[PBEsol] AuAlS2 [C2/c, no. 15]: calculated band-gap energy = 0.6 eV
[PBEsol] Au3InGaSb [P2_1/m, no. 11], (001) surface plane, t_film = 8.1 Å: vacuum work function = 4.4 eV
[HSE06] TiMo3Ga2C2 [P3m1], (11-20) surface, 6.1 Å film: calculated band-gap energy = 0.0 eV
[EAM (force field)] Ta3Au2 [I4/mmm] (remark: doubtful: it relaxed to a cell whose proportions differ from the given one's by over 8%): c44 = 65.05 GPa, ν_VRH = 0.375, isotropic aggregate VP = 3.563 km/s, polycrystalline shear wave velocity = 1.595 km/s, Debye temperature derived from elastic moduli = 203.5 K
[PBEsol] Ti3VCN3 [R3m, no. 160], P incorporated on the N sublattice (P_N) (site 2 of 3), 1-in-12 replacement: density of electronic states g(E) within roughly 0.4 eV on either side of the Fermi level = 0.394 states/eV per atom
[HSE06] AgCoF4 [Cmmm, no. 65], (010) surface plane, t_film = 14.5 Å (remark: not the ground state): max. atomic spin moment ms = 3.267 Bohr magnetons
[HSE06] AuAg7 [Fm-3m, no. 225], Pt incorporated on the Ag sublattice (Pt_Ag) (next to 12 Ag), 1-in-28 replacement: density of electronic states g(E) within roughly 0.4 eV on either side of the Fermi level = 0.227 states/eV per atom
[r2SCAN] La3RhIn3Sn2 [P-62m, no. 189], (10-10) surface plane, t_film = 6.6 Å: mean nearest-neighbour (NN) spacing = 2.928 Å, z_max − z_min of the slab's atomic positions = 5.001 Å, smallest interatomic separation = 2.734 Å
[r2SCAN+D3(BJ)] Hf3Sn2S2Se8 [P-3m1, no. 164], neutral vacant Se site (Va_Se) (site 4 of 4), periodic cell with 45 atoms (remark: doubtful: the moment doesn't fit the electron count, so bands are partly filled on this k-mesh): total spin moment per cell = 1.526 Bohr magnetons, max. atomic spin moment ms = 0.238 Bohr magnetons
[HSE06] Mn2Pt5Zn [Pbam, no. 55], (100) surface plane, t_film = 5.4 Å: calculated band-gap energy = 0.0 eV
[WC] AgAu11Zn6Ga12 [P31m, no. 157]: density of electronic states g(E) within roughly 0.4 eV on either side of the Fermi level = 0.355 states/eV per atom
[LDA] Mg4In3 [P63/m], (0001) surface, 7.9 Å film: vacuum work function = 3.7 eV
[LDA] AsNO [Cc]: calculated band-gap energy = 2.5 eV
[r2SCAN] KFeF3 (potassium iron(II) fluoride) [Pm-3m, no. 221], Ba incorporated on the K sublattice (Ba_K), 1-in-8 replacement (remark: doubtful: the cells may be in different spin or electronic states, so their differences needn't come from the stated change): ΔV_atom/V_atom = 3.019 %
[PBEsol] CaMgS2O8 [P-3m1], Au substituting for Mg, 1 in 6: total spin moment per cell = 1 Bohr magnetons, max. atomic spin moment ms = 0.527 Bohr magnetons
[PBEsol] Si2GeN4 [P21/m], (010) surface, 4.4 Å film: conduction band minimum below the vacuum level = 5.2 eV
[MS1] SrAu4Sb [F-43m, no. 216], neutral B interstitial defect (B_i), relative to the pure elements, supercell of 24 atoms (remark: doubtful: it includes the strain energy of another functional's geometry): defect formation enthalpy ΔHf = 1.1 eV
[PBEsol] RuPtNi2Al2, (110) film, thickness ≈ 8 Å, Cu substituted for the outermost Al: vacuum work function = 5.1 eV
[HSE06] ordered CsBa0.5Sr0.5TeF [P4mm, no. 99] (remark: doubtful): mh* (harmonic average over directions) = 1.382 m₀
[r2SCAN+rVV10] Rb2K2Mg4BiSb3 [I4mm] (remark: doubtful): mh* (harmonic average over directions) = 0.509 m₀
[PBEsol] MnPd10 [C2/m], (001) surface, 5.9 Å film: mean nearest-neighbour (NN) spacing = 2.625 Å, z_max − z_min of the slab's atomic positions = 4.970 Å, smallest interatomic separation = 2.549 Å
[r2SCAN] Ta2NbGa2 [P4/mbm], (100) surface, 13.7 Å film: calculated band-gap energy = 0.0 eV
[PBEsol] ordered Cd0.75Hg0.25S [Pm, no. 6], In incorporated on the Hg sublattice (In_Hg), 1-in-4 replacement: calculated width of the largest electronic gap close to EF = 0.641 eV, calculated ε(lowest unoccupied) − ε(highest occupied) = 0.000 eV
[r2SCAN+D3(BJ)] Ga4TeSe2S [P2/m]: mh* (harmonic average over directions) = 0.337 m₀
[r2SCAN+rVV10] Cu3SbTe4 [I-42m, no. 121]: formation enthalpy = -0.1 eV atom⁻¹
[HSE06] BaCaZnSb2 [Cmc2_1, no. 36], neutral Zn-on-Ca antisite (Zn_Ca), periodic cell with 30 atoms: calculated width of the largest electronic gap close to EF = 0.523 eV, calculated ε(lowest unoccupied) − ε(highest occupied) = 0.523 eV
[r2SCAN] Sc2CuGa2 [P4/mbm], (100) surface, 6.4 Å film: density of electronic states g(E) within roughly 0.2 eV on either side of the Fermi level = 0.890 states/eV per atom
[TM] Mn4IrPt3Sn4 [P-43m]: V/N = 19 Å³ per atom
[HSE06] SrPt2Ge [P63/mmc], (10-10) surface, 3.8 Å film (remark: doubtful: it includes the strain energy of another functional's geometry): E_surf = 1.4 J m⁻²
[r2SCAN] ZrPd4Al3 [R-3m]: cell parameter a = 4.317 Å, cell parameter along the c axis = 23.16 Å
[HSE06] Hf3Zn2In, (101) film, thickness ≈ 12 Å, indexed as {301} in the underlying tetragonal cell, Ag substituted for the outermost Zn: vacuum work function = 3.9 eV
[r2SCAN] ordered TiMnRhGa0.5Al0.5 [P-4m2, no. 115], neutral Al-on-Ga antisite (Al_Ga), periodic cell with 32 atoms (remark: doubtful: the cells may be in different spin or electronic states, so their differences needn't come from the stated change): density of electronic states g(E) within roughly 0.4 eV on either side of the Fermi level = 0.534 states/eV per atom, spin polarization around the Fermi energy = -59.94 %, total spin moment per cell = 8.234 Bohr magnetons, max. atomic spin moment ms = 1.645 Bohr magnetons